Relaxed structures from a DFT study of Al(CH3)2Cl adsorbed on Rh(100)

They can include metastable forms and reference structures, such as a clean host or a free molecule. Learned potentials proposed many of the starting structures, and made any amorphous part.

A slab (AlC2ClH6Rh80), relaxed in rev-vdW-DF2 with the first 48 atoms held:
90
Lattice="10.7803 0 0 0 10.7803 0 0 0 25" pbc="T T F"
Rh 0 0 6
Rh 2.695 0 6
Rh 5.39 0 6
Rh 8.085 0 6
Rh 0 2.695 6
Rh 2.695 2.695 6
Rh 5.39 2.695 6
Rh 8.085 2.695 6
Rh 0 5.39 6
Rh 2.695 5.39 6
Rh 5.39 5.39 6
Rh 8.085 5.39 6
Rh 0 8.085 6
Rh 2.695 8.085 6
Rh 5.39 8.085 6
Rh 8.085 8.085 6
Rh 1.347 1.347 7.906
Rh 4.043 1.347 7.906
Rh 6.738 1.347 7.906
Rh 9.433 1.347 7.906
Rh 1.347 4.043 7.906
Rh 4.043 4.043 7.906
Rh 6.738 4.043 7.906
Rh 9.433 4.043 7.906
Rh 1.347 6.738 7.906
Rh 4.043 6.738 7.906
Rh 6.738 6.738 7.906
Rh 9.433 6.738 7.906
Rh 1.347 9.433 7.906
Rh 4.043 9.433 7.906
Rh 6.738 9.433 7.906
Rh 9.433 9.433 7.906
Rh 0 0 9.811
Rh 2.695 0 9.811
Rh 5.39 0 9.811
Rh 8.085 0 9.811
Rh 0 2.695 9.811
Rh 2.695 2.695 9.811
Rh 5.39 2.695 9.811
Rh 8.085 2.695 9.811
Rh 0 5.39 9.811
Rh 2.695 5.39 9.811
Rh 5.39 5.39 9.811
Rh 8.085 5.39 9.811
Rh 0 8.085 9.811
Rh 2.695 8.085 9.811
Rh 5.39 8.085 9.811
Rh 8.085 8.085 9.811
Rh 1.362 1.333 11.705
Rh 4.052 1.345 11.72
Rh 6.751 1.358 11.74
Rh 4.033 4.045 11.725
Rh 6.744 4.044 11.735
Rh 1.337 6.725 11.74
Rh 4.035 6.74 11.724
Rh 6.727 6.749 11.711
Rh 9.431 6.731 11.735
Rh 1.351 9.424 11.72
Rh 4.046 9.43 11.719
Rh 6.736 9.44 11.724
Rh 9.43 9.442 11.725
Rh 9.431 1.365 11.76
Rh 1.33 4.045 11.76
Rh 9.44 4.035 11.781
Rh 2.721 2.686 13.54
Rh 5.371 2.695 13.536
Rh 5.384 5.397 13.544
Rh 8.056 5.419 13.539
Rh 0.001 8.105 13.536
Rh 8.079 8.091 13.544
Rh 0.009 10.754 13.54
Rh 2.705 10.771 13.546
Rh 0.064 2.631 13.624
Rh 2.711 5.396 13.555
Rh 2.697 8.085 13.552
Rh 5.39 8.086 13.553
Rh 5.39 10.778 13.552
Rh 8.08 10.765 13.556
Rh 8.034 2.691 13.71
Rh 0.005 5.44 13.708
Al 9.548 3.922 15.324
H 7.018 2.459 15.629
H 0.212 6.444 15.618
Cl 0.364 2.33 16.01
C 7.839 3.076 16.071
C 10.376 5.63 16.079
H 7.32 3.934 16.524
H 9.521 6.16 16.525
H 8.291 2.424 16.835
H 0.252 5.195 16.85

A slab (AlC2ClH6Rh80), relaxed in rev-vdW-DF2 with the first 48 atoms held:
90
Lattice="10.7803 0 0 0 10.7803 0 0 0 25" pbc="T T F"
Rh 0 0 6
Rh 2.695 0 6
Rh 5.39 0 6
Rh 8.085 0 6
Rh 0 2.695 6
Rh 2.695 2.695 6
Rh 5.39 2.695 6
Rh 8.085 2.695 6
Rh 0 5.39 6
Rh 2.695 5.39 6
Rh 5.39 5.39 6
Rh 8.085 5.39 6
Rh 0 8.085 6
Rh 2.695 8.085 6
Rh 5.39 8.085 6
Rh 8.085 8.085 6
Rh 1.347 1.347 7.906
Rh 4.043 1.347 7.906
Rh 6.738 1.347 7.906
Rh 9.433 1.347 7.906
Rh 1.347 4.043 7.906
Rh 4.043 4.043 7.906
Rh 6.738 4.043 7.906
Rh 9.433 4.043 7.906
Rh 1.347 6.738 7.906
Rh 4.043 6.738 7.906
Rh 6.738 6.738 7.906
Rh 9.433 6.738 7.906
Rh 1.347 9.433 7.906
Rh 4.043 9.433 7.906
Rh 6.738 9.433 7.906
Rh 9.433 9.433 7.906
Rh 0 0 9.811
Rh 2.695 0 9.811
Rh 5.39 0 9.811
Rh 8.085 0 9.811
Rh 0 2.695 9.811
Rh 2.695 2.695 9.811
Rh 5.39 2.695 9.811
Rh 8.085 2.695 9.811
Rh 0 5.39 9.811
Rh 2.695 5.39 9.811
Rh 5.39 5.39 9.811
Rh 8.085 5.39 9.811
Rh 0 8.085 9.811
Rh 2.695 8.085 9.811
Rh 5.39 8.085 9.811
Rh 8.085 8.085 9.811
Rh 6.737 1.349 11.726
Rh 9.424 1.332 11.716
Rh 1.365 1.355 11.748
Rh 4.042 1.353 11.732
Rh 4.041 4.04 11.747
Rh 6.744 4.043 11.727
Rh 9.44 4.061 11.742
Rh 4.043 6.733 11.726
Rh 6.739 6.739 11.721
Rh 9.43 6.746 11.727
Rh 1.336 9.42 11.742
Rh 4.04 9.438 11.719
Rh 6.741 9.439 11.718
Rh 9.44 9.426 11.738
Rh 1.349 4.053 11.754
Rh 1.36 6.721 11.753
Rh 5.416 2.687 13.545
Rh 8.089 2.692 13.549
Rh 10.759 2.687 13.527
Rh 5.417 5.402 13.541
Rh 8.077 5.394 13.548
Rh 2.721 8.109 13.545
Rh 5.391 8.091 13.546
Rh 8.059 8.093 13.539
Rh 8.083 0.002 13.553
Rh 10.775 0.003 13.553
Rh 2.682 2.634 13.639
Rh 2.711 5.451 13.618
Rh 0.002 8.111 13.625
Rh 2.702 10.758 13.556
Rh 5.391 10.775 13.553
Rh 10.774 5.405 13.716
C 10.701 6.649 15.438
H 10.547 7.815 15.423
Al 0.736 3.814 15.523
Cl 3.073 4.089 15.675
H 9.8 6.352 15.998
H 0.818 6.555 16.069
H 9.844 3.621 17.446
C 0.161 3.662 17.389
H 0.563 2.739 17.835
H 0.514 4.513 17.991

A slab (AlC2ClH6Rh80), relaxed in rev-vdW-DF2 with the first 48 atoms held:
90
Lattice="10.7803 0 0 0 10.7803 0 0 0 25" pbc="T T F"
Rh 0 0 6
Rh 2.695 0 6
Rh 5.39 0 6
Rh 8.085 0 6
Rh 0 2.695 6
Rh 2.695 2.695 6
Rh 5.39 2.695 6
Rh 8.085 2.695 6
Rh 0 5.39 6
Rh 2.695 5.39 6
Rh 5.39 5.39 6
Rh 8.085 5.39 6
Rh 0 8.085 6
Rh 2.695 8.085 6
Rh 5.39 8.085 6
Rh 8.085 8.085 6
Rh 1.347 1.347 7.906
Rh 4.043 1.347 7.906
Rh 6.738 1.347 7.906
Rh 9.433 1.347 7.906
Rh 1.347 4.043 7.906
Rh 4.043 4.043 7.906
Rh 6.738 4.043 7.906
Rh 9.433 4.043 7.906
Rh 1.347 6.738 7.906
Rh 4.043 6.738 7.906
Rh 6.738 6.738 7.906
Rh 9.433 6.738 7.906
Rh 1.347 9.433 7.906
Rh 4.043 9.433 7.906
Rh 6.738 9.433 7.906
Rh 9.433 9.433 7.906
Rh 0 0 9.811
Rh 2.695 0 9.811
Rh 5.39 0 9.811
Rh 8.085 0 9.811
Rh 0 2.695 9.811
Rh 2.695 2.695 9.811
Rh 5.39 2.695 9.811
Rh 8.085 2.695 9.811
Rh 0 5.39 9.811
Rh 2.695 5.39 9.811
Rh 5.39 5.39 9.811
Rh 8.085 5.39 9.811
Rh 0 8.085 9.811
Rh 2.695 8.085 9.811
Rh 5.39 8.085 9.811
Rh 8.085 8.085 9.811
Rh 1.35 1.341 11.727
Rh 4.034 1.354 11.718
Rh 6.729 1.35 11.733
Rh 9.441 1.357 11.709
Rh 1.335 4.045 11.732
Rh 4.046 4.043 11.732
Rh 9.425 4.034 11.725
Rh 1.353 6.738 11.723
Rh 4.037 6.732 11.724
Rh 6.731 6.744 11.745
Rh 9.441 6.732 11.722
Rh 1.34 9.422 11.746
Rh 4.052 9.423 11.745
Rh 9.43 9.438 11.73
Rh 6.734 4.066 11.762
Rh 6.744 9.416 11.762
Rh 2.685 5.378 13.534
Rh 2.698 8.085 13.545
Rh 0 0.02 13.553
Rh 2.696 0.005 13.556
Rh 5.376 0.002 13.568
Rh 8.089 0.032 13.56
Rh -0.001 2.673 13.552
Rh 2.695 2.687 13.554
Rh 5.38 2.686 13.556
Rh 8.088 2.678 13.553
Rh 0.036 5.35 13.576
Rh 5.371 5.358 13.627
Rh 8.075 5.352 13.572
Rh 0.038 8.118 13.582
Rh 8.077 8.122 13.611
Rh 5.371 8.061 13.698
Cl 9.462 6.709 15.179
Al 6.743 9.553 15.282
H 5.033 5.682 15.425
C 5.246 6.832 15.423
H 4.348 7.194 15.949
H 6.135 6.92 16.062
C 6.823 9.517 17.245
H 7.495 8.718 17.596
H 7.205 10.476 17.624
H 5.824 9.347 17.676

A slab (AlC2ClH6Rh80), relaxed in rev-vdW-DF2 with the first 48 atoms held:
90
Lattice="10.7803 0 0 0 10.7803 0 0 0 25" pbc="T T F"
Rh 0 0 6
Rh 2.695 0 6
Rh 5.39 0 6
Rh 8.085 0 6
Rh 0 2.695 6
Rh 2.695 2.695 6
Rh 5.39 2.695 6
Rh 8.085 2.695 6
Rh 0 5.39 6
Rh 2.695 5.39 6
Rh 5.39 5.39 6
Rh 8.085 5.39 6
Rh 0 8.085 6
Rh 2.695 8.085 6
Rh 5.39 8.085 6
Rh 8.085 8.085 6
Rh 1.347 1.347 7.906
Rh 4.043 1.347 7.906
Rh 6.738 1.347 7.906
Rh 9.433 1.347 7.906
Rh 1.347 4.043 7.906
Rh 4.043 4.043 7.906
Rh 6.738 4.043 7.906
Rh 9.433 4.043 7.906
Rh 1.347 6.738 7.906
Rh 4.043 6.738 7.906
Rh 6.738 6.738 7.906
Rh 9.433 6.738 7.906
Rh 1.347 9.433 7.906
Rh 4.043 9.433 7.906
Rh 6.738 9.433 7.906
Rh 9.433 9.433 7.906
Rh 0 0 9.811
Rh 2.695 0 9.811
Rh 5.39 0 9.811
Rh 8.085 0 9.811
Rh 0 2.695 9.811
Rh 2.695 2.695 9.811
Rh 5.39 2.695 9.811
Rh 8.085 2.695 9.811
Rh 0 5.39 9.811
Rh 2.695 5.39 9.811
Rh 5.39 5.39 9.811
Rh 8.085 5.39 9.811
Rh 0 8.085 9.811
Rh 2.695 8.085 9.811
Rh 5.39 8.085 9.811
Rh 8.085 8.085 9.811
Rh 4.044 1.341 11.725
Rh 6.739 1.345 11.723
Rh 1.345 1.352 11.721
Rh 9.43 1.351 11.717
Rh 4.04 4.05 11.738
Rh 6.748 4.031 11.708
Rh 9.437 4.041 11.723
Rh 1.353 4.052 11.733
Rh 6.727 6.742 11.74
Rh 9.435 6.737 11.726
Rh 1.344 9.436 11.715
Rh 6.737 9.436 11.724
Rh 9.428 9.435 11.722
Rh 1.366 6.735 11.767
Rh 4.037 6.74 11.781
Rh 4.049 9.41 11.765
Rh 2.688 0.014 13.537
Rh 10.771 0.01 13.543
Rh 2.693 2.67 13.536
Rh 5.396 2.697 13.545
Rh 5.409 5.369 13.546
Rh 8.082 5.385 13.545
Rh 8.103 8.089 13.542
Rh 10.764 8.093 13.537
Rh 5.4 0.023 13.55
Rh 8.088 0.004 13.55
Rh 8.085 2.697 13.552
Rh 10.778 2.694 13.55
Rh 10.752 5.383 13.55
Rh 2.656 5.323 13.704
Rh 5.439 8.113 13.67
Rh 2.628 8.156 13.692
Al 3.906 6.794 15.252
H 2.415 4.359 15.657
C 2.355 8.473 15.8
H 2.509 9.557 15.925
H 1.306 8.213 16.007
C 2.982 5.202 16.124
Cl 5.672 7.766 16.21
H 3.814 4.708 16.648
H 2.942 8.033 16.641
H 2.278 5.664 16.833
